compound, space group, system, method, remark, M_tot per cell [Bohr magnetons], largest single-site spin moment (m_max) [Bohr magnetons]
Al₃NP₂, "P4̄m2, no. 115", "Te(P) (site 3 of 3), 1 in every 16 substituted", rev-vdW-DF2, doubtful, 0.127, 0.002
pyrochlore indium disilicate, -, "Cu(Si), 1 in every 8 substituted", OFR2, -, 1, 0.409
CsRbCa₂Bi₂, "P4mm, no. 99", "neutral Va(Cs), 24 atoms per supercell", r2SCAN, doubtful, 0.500, 0.066
clinopyroxene MgGeO3, C2/c, "Ag substituting for Mg (site 1 of 2), 1 in 8", PBEsol, -, 1, 0.467